First-principles data

Li6Ni2O7 (P-1) by HSE06 → calculated Eg (direct) 2.09 eV, calculated band gap with SOC 2.03 eV